Q: What does r2SCAN give for MgZnO$_2$ (Pmc2₁) with 3.12% Nb on the Mg site, 6.6×10²⁰ Nb atoms/cm³ (atomically ordered alloy, neutral dopants on a regular lattice, r2SCAN cell of the dopant-free crystal, SOC off) (remark: the same calculation in HSE06 missed its lab check)?
A: The conductivity effective mass along a for the undoped host with rigid bands filled to the same electron concentration is 0.429 m_0, the optical effective mass along b of the undoped host in the rigid-band approximation at the same electron concentration is 0.448 m_0 and the cc component of the optical mass tensor for undoped host bands rigidly filled to the same electron density is 0.439 m_0.

Task: estimate the transition-state theory on r2SCAN+rVV10 result for the reaction Si-O + HBr → Si-Br + H-O of one molecule with one Si-O bond in a-SiOC (9 at.% C, H-free, Si$_{42}$C$_{10}$O$_{64}$ supercell) (one site picked for a low-lying TS, d(Si–O) = 1.68 Å, ∠Si–O–Si = 125°, attacked Si bound to 3 O + 1 C, leaving O to 2 Si) (remark: not checked against measurements; the glass is a bond-switching model; no tunnelling or back reaction).
Answer: log10 of the pre-exponential factor in s⁻¹ at 900 °C, including the zero-point contribution 11.4

Task: estimate the r2SCAN + transition-state theory with a kT/h prefactor result for a near-interface oxygen vacancy at SiO$_2$/4H-SiC(11-20) (3.2 Å into the amorphous SiO2 from interface 1, total charge 0, reaction: Si-Si + H2 → Si-H + H-Si) (remark: one path at one site in one model; may include a change elsewhere in the stack; not checked against measurements).
Answer: base-10 logarithm of the zero-point-corrected forward rate in s⁻¹ at 125 °C -20.9, base-10 logarithm of the zero-point-corrected forward rate in s⁻¹ at 400 °C -6.8, common logarithm of the zero-point-corrected back-reaction rate in s⁻¹ at 125 °C -20.1 and common logarithm of the zero-point-corrected back-reaction rate in s⁻¹ at 400 °C -6.4

Task: estimate the LAK on r2SCAN geometries result for an H atom (of a hydroxyl; nearest O at 0.970 and 1.96 Å; its O has Zn at 2.05 Å (which has 4 O), Zn at 2.15 Å (4 O), In at 2.30 Å (5 O)) at interstitial H (charge -1; as a hydroxyl; nearest metals Zn at 2.6 Å, Zn at 2.7 Å, Ga at 2.7 Å, In at 2.8 Å and Ga at 2.9 Å) in amorphous In-Ga-Zn oxide (In:Ga:Zn = 1:3:2) (remark: such values missed their lab check, which had only other elements; a learned potential made the glass; metals trap two of the electrons, and in HSE06 such forms are almost never as stable as charge +1).
Answer: nuclear quadrupole coupling constant C_Q of ²H 0.279 MHz and asymmetry parameter η of the electric field gradient tensor 0.06

Q: What does B2GP-PLYP-D3(BJ)//ωB97X-D3(BJ) give for the gas-phase ion-pair formation e⁻ + YEt2(NH2) → YEt(NH2)⁺ (rearranged) + C2H5⁻ + e⁻ (remark: not checked against measurements)?
A: The thermochemical onset at 0 K is 8.29 eV.

Q: What does PBEsol on HSE06 geometries give for a nearest-neighbor C$_{\mathrm{N}}$–Mg$_{\mathrm{Al}}$ pair in 2H-AlN (charge -1, spin 1/2, about C3v symmetry, nucleus: Mg with 3 N at 2.01 to 2.02 Å and 1 C at 2.16 Å, part of the defect, 2.16 Å from the atom with the most spin) (remark: the isotropic part lacks core polarization)?
A: The ²⁵Mg isotropic hyperfine coupling constant is -10.4 MHz and the axial component b of the ²⁵Mg hyperfine tensor (A$_∥$ = A$_{iso}$ + 2b) is -3.46 MHz.

Task: estimate the RPBE//rev-vdW-DF2 result for the reaction MoO2Br2* → MoOBr2* + O* on Mo(321) precovered with 5.4 Al per nm² (1.11 nm² cell).
Answer: E$_{TS}$ relative to the gas-phase reactant -2.99 eV and ΔΔE_TS (covered − clean, each vs. gas phase) 1.20 eV

Task: estimate the HSE06-D3(BJ)//r2SCAN+rVV10 result for the reaction Zr(dmae)* + 3 F* → ZrF3(dmae)(g) (dmae = 2-dimethylaminoethoxide) at the added Zr atom (originally bonded to 6 F) on β-ZrF$_4$(100) decorated with a single ZrF$_4$ unit (1.54 nm² supercell) (remark: not checked against measurements).
Answer: energy required for desorption of the etch product 2.53 eV

Q: What does rev-vdW-DF2 with HSE06 band edges give for a Pb$_{\mathrm{Al}}$ center in ordered Ga$_{0.25}$Al$_{0.75}$P (space group No. 215) (ordered structure, atoms exchanged with the bulk elements) (remark: not checked against measurements)?
A: The formation energy (E$_F$ = E$_g$/2) is 2.43 eV and the lowest-formation-energy charge state at midgap is 1 e.

Task: estimate the r2SCAN molecular dynamics result for the recoil ejection of MoF3S from the surface of 1L MoS$_2$ + 2.9 F nm⁻² (COM kick to MoF$_3$S along the outward normal, E$_{recoil}$ = 2.295 eV, 1 Mo-S bond to slab, group's Mo at depth 1.57 Å from topmost atom, A$_{cell}$ = 1.40 nm², T = 0 K, one run).
Answer: largest substrate-atom displacement u$_{max}$ at the instant the emitted MoF$_3$S gets clear 0.30 Å

Task: estimate the LDA on r2SCAN+rVV10 geometries result for a shorted capacitor of wurtzite Al0.67Sc0.33N (0001) between Mo(110) electrodes (8 cation planes thick, ordered alloy with zigzag chains of the rarer cation, bcc Mo strained to fit the film, abrupt single-domain model, with W in place of the metal of the electrode's first plane at its top interface, polarized toward the top interface) (remark: not checked against measurements).
Answer: electric field in the film perpendicular to the interfaces (positive in the polarisation direction) 2.1 MV/cm

Task: estimate the ωB97M-V//ωB97X-D3(BJ) result for the protonolysis reaction SiCl(CH$_3$)$_3$(g) + HI(g) → SiClI(CH$_3$)$_2$(g) + CH$_4$(g).
Answer: κ$_{Eck}$ at 100 °C for the highest-lying TS 1, κ$_{Eck}$ at 200 °C for the highest-lying TS 1, κ$_{Eck}$ at 300 °C for the highest-lying TS 1 and κ$_{Eck}$ at 400 °C for the highest-lying TS 1